Computed values

compound; case; theory; remark; Bader charge of the reacting H atom at the transition state [e]; Bader charge of the reacting Si atom at the transition state [e]
(0001) surface of β-Si3N4 covered with NH2 (6.0 nm⁻²) and NH (6.0 nm⁻²); reaction N-H* + SiH2(NMe2)2 → N-SiH2(NMe2)* + HNMe2 (first ligand exchange), 1.50 nm² cell; r2SCAN+rVV10; charges from the smooth valence density; 0.47; 2.86